{"compound": "monoclinic Ga5AlP3As3", "space_group": "Pm, monoclinic", "method": "PBE", "a [Å]": 5.614, "b [Å]": 3.979, "unit-cell edge length c [Å]": 11.94}
{"compound": "CsHF2", "system": "slab model of the (100) surface, about 9 Å thick (on the ordered crystal's own axes), with Br for the outermost F", "method": "revPBE", "calculated energy gap [eV]": 4.3}
{"compound": "orthorhombic In2Ga4P3Sb3", "space_group": "Pmm2, orthorhombic", "system": "Cd_In, 1 in 4", "method": "PBE", "remark": "doubtful: it includes the strain energy of another functional's geometry", "energy of substitution [eV]": 0.1}
{"compound": "TaPbS2", "space_group": "P63/mmc", "system": "(11-20) surface, 8.2 Å film", "method": "LDA", "work function [eV]": 4.2}
{"compound": "monoclinic Ge5SiAsP5", "space_group": "Cm, monoclinic", "system": "two-dimensional (2D) nanosheet, 1 layer", "method": "r2SCAN+D3(BJ)", "E_form [eV atom⁻¹]": 0.0}
{"compound": "pyrite-type RuTe2", "system": "(001) surface, 12.9 Å film", "method": "PBE0@PBE", "valence band maximum below the vacuum level [eV]": 5.8}
{"compound": "SnGeCr2Te6", "system": "sheet", "method": "LDA", "remark": "doubtful", "work function [eV]": 4.8}
{"compound": "rutile HfO2", "space_group": "P42/mnm", "system": "(001) surface, 8.0 Å film", "method": "TPSS", "remark": "doubtful: it includes the strain energy of another functional's geometry", "surface energy [J/m2]": 2.1}
{"compound": "orthorhombic ordered Sc0.5In0.5N", "space_group": "Pmn21, orthorhombic", "system": "neutral Va_Sc, 32-atom cell", "method": "PBEsol", "total spin moment ms of the cell [μB]": 3, "maximum local spin moment [μB]": 0.604}
{"compound": "IrSnO4", "space_group": "Cmmm", "method": "PBE", "density of states within about 0.2 eV of the Fermi energy [states/eV per atom]": 0.452, "DOS spin polarization near EF [%]": -7.04, "maximum local spin moment [μB]": 0.320}
{"compound": "orthorhombic GeSi2", "space_group": "Imm2, orthorhombic", "system": "(010) surface, 11.7 Å film, hydrogen-capped", "method": "r2SCAN", "EA [eV]": 3.5}
{"compound": "HfZrO4", "space_group": "P-4m2", "system": "Y substituting for Hf, 25% Y", "method": "r2SCAN", "total spin moment ms of the cell [μB]": 1, "maximum local spin moment [μB]": 0.082}